Computed values

| Formula | Case | Theory | Remark | Result |
|---|---|---|---|---|
| reaction Ir(MeCp)(cod)* → Ir(cod)* + (MeCp)* on Ir(211) | cod: 1,5-cyclooctadiene | harmonic transition-state theory on RPBE//rev-vdW-DF2 | an adsorbate's ring lies on the surface, and has nearly left its metal | log10(k1/s⁻¹), forward step, T = 200 °C 10.1; log10(k1/s⁻¹), forward step, T = 300 °C 10.6; log10(k1/s⁻¹), forward step, T = 400 °C 10.9 |
| CCCHCO(a) → CHCC(a) + CO(a) on the rhodium (100) surface | - | harmonic transition-state theory on rev-vdW-DF2 | this method missed its lab check on barriers | log10(k1/s⁻¹), forward step, T = 200 °C 7.9; log10(k1/s⁻¹), forward step, T = 300 °C 8.8; log10(k1/s⁻¹), forward step, T = 400 °C 9.4; log10 of the reverse rate coefficient in s⁻¹ per surface site at 300 °C, for unit coverages of the reacting species 4.3 |
| the reaction Ru(dmpd)2* → Ru(dmpd)* + dmpd* on Ru(0001) precovered with 5.0 H per nm² | 1.59 nm² cell, dmpd: 2,4-dimethylpentadienyl | harmonic transition-state theory on rev-vdW-DF2 | this method missed its lab check on clean surfaces' barriers; the barrier may be far too high, as the path may not begin at the reactant's lowest pose; the search may have missed a lower arrangement of the layer; DFT didn't follow the whole path; the saddle is mainly another motion than the bond's breaking; may be too fast, as any rise to the separated fragments isn't counted | log10(k1/s⁻¹), forward step, T = 200 °C 4.0; log10(k1/s⁻¹), forward step, T = 300 °C 5.6; log10(k1/s⁻¹), forward step, T = 400 °C 6.7 |
| reaction MoCp2* + O* → Mo(Cp)* + cyclo[CH(O)CHCHCHCH]* on Mo(111) | - | harmonic transition-state theory on r²SCAN+rVV10//rev-vdW-DF2 | the same calculation in rev-vdW-DF2 missed its lab check on barriers; an adsorbate's ring lies on the surface, and has nearly left its metal; only an estimate, as no saddle converged | log₁₀(k1/s⁻¹), forward step, per site with θ = 1 for each adsorbed reactant, T = 200 °C -11.2; log₁₀(k1/s⁻¹), forward step, per site with θ = 1 for each adsorbed reactant, T = 300 °C -7.0; log₁₀(k1/s⁻¹), forward step, per site with θ = 1 for each adsorbed reactant, T = 400 °C -4.1 |